Calculated properties

LDA (VWN) gives AuI in P42/ncm, no. 138 an effective mass of electrons of 0.48 m_0.

AM05 gives Ag2Br4Pd in P4/mmm, no. 123 (remark: doubtful: the gap is so narrow that the bands may be inverted) an effective mass of electrons of 0.57 m_0.